First-principles data

DFT-HSE06 gives Hf4ZrSnN8 (space group Amm2) (remark: doubtful: the cell and its end members may not have kept one structure) a mixing energy relative to Hf2ZrN4 and Hf2SnN4 in the Cmcm structure of -7.323 meV/atom.